First-principles data

At the r²SCAN+rVV10 level, monoclinic C₇H₄AgBrO₃ in No. 14 shows a mean Bader charge (Ag) of 0.66 e, a mean Bader charge (H) of 0.23 e, a mean Bader charge (C) of 0.31 e, a mean Bader charge (O) of -1.22 e and a mean Bader charge (Br) of -0.08 e.